Calculated properties

We ran GGA-PBEsol on HfZrTi2Ge4Si4 in C2 and found that its shortest distance from Hf to its first shell of neighbours is 2.642 Å and its longest distance from Hf to its first shell of neighbours is 2.892 Å.
We ran GGA-PBEsol on HfTi3N4 in C2/m and found that its shortest distance from Hf to its first shell of neighbours is 2.160 Å and its longest distance from Hf to its first shell of neighbours is 2.254 Å.
We ran GGA-PBEsol on HfZrO4 in Pc (remark: doubtful) and found that its shortest distance from Hf to its first shell of neighbours is 2.054 Å.
When SrHfNi4Si4 in C2/m is calculated with GGA-PBEsol, the shortest distance from Hf to its first shell of neighbours is 2.926 Å and the longest distance from Hf to its first shell of neighbours is 3.097 Å.
When HfSiC2 in Cm is calculated with GGA-PBEsol, the shortest distance from Hf to its first shell of neighbours is 2.104 Å and the longest distance from Hf to its first shell of neighbours is 2.222 Å.
We ran GGA-PBEsol on HfTeF2 in P4/mmm ((001) in-plane biaxial strain of +2%, no out-of-plane cell relaxation) (remark: doubtful) and found that its shortest distance from Hf to its first shell of neighbours is 2.093 Å and its longest distance from Hf to its first shell of neighbours is 2.093 Å.
When HfTi3O8 in C2/m is calculated with GGA-PBEsol, the shortest distance from Hf to its first shell of neighbours is 2.055 Å and the longest distance from Hf to its first shell of neighbours is 2.059 Å.
We ran r²SCAN on HfTiSn2S8 in C2/m and found that its shortest distance from Hf to its first shell of neighbours is 2.533 Å and its longest distance from Hf to its first shell of neighbours is 2.582 Å.
When HfTaC2 in Cm is calculated with r²SCAN, the shortest distance from Hf to its first shell of neighbours is 2.266 Å and the longest distance from Hf to its first shell of neighbours is 2.304 Å.
We ran GGA-PBEsol on Hf4TiN5 in C2/m and found that its shortest distance from Hf to its first shell of neighbours is 2.184 Å and its longest distance from Hf to its first shell of neighbours is 2.276 Å.
When HfTiNb2N4 in P2/m is calculated with r²SCAN, the shortest distance from Hf to its first shell of neighbours is 2.182 Å and the longest distance from Hf to its first shell of neighbours is 2.185 Å.